Computed values

At the r2SCAN+rVV10 level, La3 P1 Te2 (space group C2/c) shows a band centre from the Fermi level (filled shells, Te 5s) of -12.08 eV, an electrons per atom (filled shells, Te 5p) of 4.4 and a band centre from the Fermi level (filled shells, Te 5p) of -3.83 eV. At the r2SCAN+rVV10 level, BaEuMgTe3 (space group Cmcm) shows a band centre from the Fermi level (filled shells, Te 5s) of -11.63 eV, an electrons per atom (filled shells, Te 5p) of 5.0 and a band centre from the Fermi level (filled shells, Te 5p) of -3.20 eV. According to r2SCAN+rVV10, Bi1 La4 Sb2 Te1 (space group P2/m) has a band centre from the Fermi level (filled shells, Bi 6p) of -2.14 eV, an electrons per atom (filled shells, Sb 5s) of 1.5, a band centre from the Fermi level (filled shells, Sb 5s) of -9.15 eV, an electrons per atom (filled shells, Sb 5p) of 3.7, a band centre from the Fermi level (filled shells, Sb 5p) of -2.33 eV and an electrons per atom (filled shells, Te 5s) of 1.6. At the r2SCAN+rVV10 level, Bi2 La6 Sb1 Te3 (space group C2/m) shows a band centre from the Fermi level (filled shells, Te 5s) of -12.14 eV, an electrons per atom (filled shells, Te 5p) of 4.4 and a band centre from the Fermi level (filled shells, Te 5p) of -3.92 eV. According to r2SCAN meta-GGA, Co12 Lu2 P7 (space group P-6) has a band centre from the Fermi level (filled shells, P 3p) of -5.60 eV. At the r2SCAN meta-GGA level, C1 In1 Y2 (space group P6_3/mmc) shows a band centre from the Fermi level (filled shells, C 2p) of -1.57 eV. At the r2SCAN meta-GGA level, C3 Cr2 Gd2 (space group C2/m) shows a band centre from the Fermi level (filled shells, C 2p) of -3.53 eV. At the r2SCAN meta-GGA level, LaTaSe3 (space group C2/m) shows a band centre from the Fermi level (filled shells, Se 4p) of -3.23 eV. According to r2SCAN+rVV10, As1 Sb1 Te2 Y4 (space group P2/m) has a band centre from the Fermi level (filled shells, Te 5p) of -4.24 eV. At the r2SCAN+rVV10 level, I5 La4 S1 (space group C2/m) shows a band centre from the Fermi level (filled shells, I 5p) of -4.67 eV. At the r2SCAN meta-GGA level, As1 Ba2 In2 Sn2 (space group C2/m) shows a band centre from the Fermi level (filled shells, Sn 5s) of -6.80 eV, an electrons per atom (filled shells, Sn 5p) of 3.0, a band centre from the Fermi level (filled shells, Sn 5p) of -1.94 eV, an electrons per atom (filled shells, As 4s) of 1.6, a band centre from the Fermi level (filled shells, As 4s) of -10.22 eV and an electrons per atom (filled shells, As 4p) of 4.4. At the r2SCAN meta-GGA level, La2Ni3As4 (space group P-4m2) shows a band centre from the Fermi level (filled shells, As 4s) of -11.51 eV, an electrons per atom (filled shells, As 4p) of 3.6 and a band centre from the Fermi level (filled shells, As 4p) of -3.80 eV. At the r2SCAN+rVV10 level, Sn5TeSe4 (space group C2/m) shows a band centre from the Fermi level (filled shells, Te 5p) of -3.41 eV, an electrons per atom (filled shells, Se 4p) of 4.5 and a band centre from the Fermi level (filled shells, Se 4p) of -3.66 eV. At the r2SCAN meta-GGA level, C1 P3 Sc8 Te4 (space group R-3m) shows a band centre from the Fermi level (filled shells, Te 5s) of -12.07 eV, an electrons per atom (filled shells, Te 5p) of 4.7 and a band centre from the Fermi level (filled shells, Te 5p) of -3.67 eV. At the r2SCAN meta-GGA level, Li4 Mn1 Pu3 Se8 (space group R-3m) shows a band centre from the Fermi level (filled shells, Se 4p) of -2.63 eV. At the r2SCAN+rVV10 level, Bi2 Ca1 Ga1 (space group P4/mmm) shows a band centre from the Fermi level (filled shells, Bi 6p) of -2.75 eV. At the r2SCAN meta-GGA level, Se1 Si1 U1 (space group I4/mmm) shows a band centre from the Fermi level (filled shells, Se 4p) of -3.41 eV. According to r2SCAN meta-GGA, S5 Sb1 Y7 (space group Cmcm) has a band centre from the Fermi level (filled shells, S 3p) of -5.39 eV. According to r2SCAN meta-GGA, Ni1 S3 Se4 Y8 (space group R-3m) has a band centre from the Fermi level (filled shells, S 3p) of -5.39 eV. According to r2SCAN meta-GGA, Ga1 Mn2 Se4 (space group Fd-3m) has a band centre from the Fermi level (filled shells, Se 4p) of -3.26 eV. At the r2SCAN+rVV10 level, ordered La2BiTe0.5Se0.5 (space group P2/m) shows a band centre from the Fermi level (filled shells, Bi 6p) of -2.29 eV, an electrons per atom (filled shells, Te 5s) of 1.6, a band centre from the Fermi level (filled shells, Te 5s) of -12.19 eV, an electrons per atom (filled shells, Te 5p) of 4.4, a band centre from the Fermi level (filled shells, Te 5p) of -4.00 eV and an electrons per atom (filled shells, Se 4p) of 4.6. According to r2SCAN meta-GGA, As1 C2 Zr3 (space group P6_3/mmc) has a band centre from the Fermi level (filled shells, As 4p) of -2.98 eV. At the r2SCAN meta-GGA level, ordered YTe0.2S0.8 (space group C2/m) shows a band centre from the Fermi level (filled shells, S 3p) of -5.57 eV. According to r2SCAN+rVV10, Mg1 Sn4 Te5 (space group R-3m) has a band centre from the Fermi level (filled shells, Te 5p) of -3.41 eV.